First-principles data

At the r²SCAN on HSE06 geometries level, Te substituting for As neighboring O substituting for As (Te(As)–O(As)) in AsGa (charge +1, spin 1/2, about C1 symmetry, nucleus: As with 4 Ga at 2.44 to 2.46 Å, 2.46 Å from the atom with the most spin) (remark: this charge is never the stable one) shows a CQ(⁷⁵As) of 18.0 MHz and a Voronoi spin population of the atom of 0.050 electrons.